Simulation summary

ordered In0.5Ga0.5P (Pmc21) by HSE06 => cell parameter a 3.992 Å, lattice constant b 6.956 Å, c lattice constant 6.587 Å, ρ_calc 4.476 g/cc, average nearest-neighbor distance ⟨d_NN⟩ 2.411 Å, smallest interatomic separation 2.363 Å
MgTaIrZn (F-43m) by GAM (remark: doubtful: it includes the strain energy of another functional's geometry) => E_form -0.12 eV per atom
TiNbMoCo(010) surface (Imm2), slab thickness = 8.5 Å by WC => mean density of states in a window of roughly ±0.2 eV centred on E_F 1.159 states/eV per atom
AuSn4(110) surface (I41/a), slab thickness = 4.4 Å by optB86b-vdW => work function 4.39 eV
RuNiAl12 (Amm2), neutral H_i center, supercell of 28 atoms by r2SCAN-L => mean density of states in a window of roughly ±0.4 eV centred on E_F 0.393 states/eV per atom
La2Ir4GaSi3 (P-4m2), neutral v_Ir center (site 2 of 3), supercell of 30 atoms by HSE06 => mean density of states in a window of roughly ±0.4 eV centred on E_F 0.449 states/eV per atom
Cr5Rh (P4/mmm) by PBEsol (remark: doubtful) => mean atomic volume 11.7 Å^3/atom
InSiTe3 (C2/m), sheet, 1 layer by HISS => calculated E_g (direct) 1.721 eV
YZr5N6 (C2/m) by SG4 => mean density of states in a window of roughly ±0.4 eV centred on E_F 0.308 states/eV per atom
BaNiF6, slab model of the (11-20) surface, ~11 Å thick, outermost F replaced by Br by HSE12 (remark: doubtful: the run may have ended in a false, metastable or unconverged electronic or spin state) => net spin moment 0.21 μ_B/atom
Ti6Cr2C3N5 (P1) by r2SCAN+rVV10 => mean density of states in a window of roughly ±0.4 eV centred on E_F 0.248 states/eV per atom, spin polarisation of the electronic states near the Fermi level -30.75 %, max. atomic spin moment m_s 2.216 Bohr magnetons
Hf2MoFe3 (R-3m), W_Mo center, 1 in every 4 substituted by PBEsol (remark: not the ground state) => mean density of states in a window of roughly ±0.4 eV centred on E_F 1.053 states/eV per atom, spin polarisation of the electronic states near the Fermi level -16.90 %, total spin magnetic moment of the cell 6.162 Bohr magnetons, max. atomic spin moment m_s 0.683 Bohr magnetons
ZrTaN3 (Pnma) by HSE06 => cell parameter a 5.711 Å, lattice constant b 3.086 Å, c lattice constant 12.03 Å, ρ_calc 9.840 g/cc, average nearest-neighbor distance ⟨d_NN⟩ 2.107 Å, smallest interatomic separation 2.057 Å
Sc6IrCo5 (Cmmm) by r2SCAN => mean density of states in a window of roughly ±0.4 eV centred on E_F 0.479 states/eV per atom, spin polarisation of the electronic states near the Fermi level -11.53 %, max. atomic spin moment m_s 1.143 Bohr magnetons
RuIr3(11-20) surface (R-3m), slab thickness = 8.1 Å by optB86b-vdW => mean density of states in a window of roughly ±0.2 eV centred on E_F 1.282 states/eV per atom
TaTi2Fe (Ama2) by EAM (force field) (remark: doubtful: it relaxed to a cell whose proportions differ from the given one's by over 8%) => bulk modulus K 145 GPa
ordered PtSe1.8Te0.2 (Cm), 2D form, 1L by rVV10 => energy of cleavage 0.51 J m-2
NaSeAsS (Cc), Mg_Na center, 1 in every 8 substituted by HSE06 (remark: doubtful) => calculated maximum bandgap in the neighbourhood of the Fermi energy 0.477 eV
Cs2Sb2Al2O7 (P-3m1), Rb_Cs center, 1 in every 6 substituted by HSE06 (remark: doubtful: it includes the strain energy of another functional's geometry) => substitution energy -0.02 eV
Ni7Au2 (P-31m), neutral v_Au center, supercell of 27 atoms by r2SCAN (remark: doubtful) => total spin magnetic moment of the cell 16.79 Bohr magnetons
Al2C(10-10) surface (P63/mmc), slab thickness = 13.5 Å by HSE06 => ionisation energy 3.50 eV
Mo2Ir3Rh3 (P-6m2), neutral Mo vacancy (site 2 of 2), 24-atom cell, from the pure elements by r2SCAN => defect formation enthalpy ΔH_f 2.50 eV
Y2ScAg3S6 (P31m) by HSE06 => Debye temperature from elastic constants 255.7 K
TiRh2 (Pnma) by r2SCAN+SOC => mean density of states in a window of roughly ±0.4 eV centred on E_F 0.565 states/eV per atom